Simulation summary

K₂RhTe₂ (Immm) was studied in r²SCAN (remark: the magnetic order is undecided), where its maximum local magnetic moment equals 0.66 μB, its magnetization equals 0.07 T, its absolute spin polarisation at the Fermi level equals 90 % and its energetic preference for ferromagnetism over the lowest-lying alternative ordering equals 1 meV per magnetic atom.

Pd₂PtGa (P4/mbm) was studied in r²SCAN, where its ρ_calc equals 13.41 g/cc, its energy above the lowest-energy combination of other phases equals 13 meV/atom, its cohesive energy E_c equals 4.66 eV per atom and its total DOS at the Fermi energy equals 0.63 per eV per atom.

cubic perovskite SrCuO₃ was studied in r²SCAN, where its ρ_calc equals 5.88 g/cc, its cohesive energy E_c equals 4.37 eV per atom and its total DOS at the Fermi energy equals 0.506 per eV per atom.

ilmenite-type manganese metagermanate was studied in r2SCAN+rVV10, where its total magnetic moment per atom equals 0.00 μB/atom.

Within r²SCAN, SrTiN₂ (P2₁/c) is found to have an atomic volume of 16.4 Å^3/atom.

Within HSE06, Li₃IrO₄ (P-1) is found to have a HSE06 band gap of 1.71 eV.

Within r²SCAN, CsAs3F10 (P21) is found to have a heat of formation of -2.41 eV per atom.

Within HSE06, Cs₂Zn(SeO₃)₂ (R-3m) is found to have a calculated E_g of 5.79 eV.